Simulation summary

With r2SCAN, we obtain for orthorhombic Hf₃InP (Cmcm) an electrons per atom (filled shells, P 3p) of 3.6 and a band centre from the Fermi level (filled shells, P 3p) of -4.49 eV.

With r2SCAN+U, we obtain for Mn4SiO7 (P63) an electron mass (along c) of 6.3 m_e.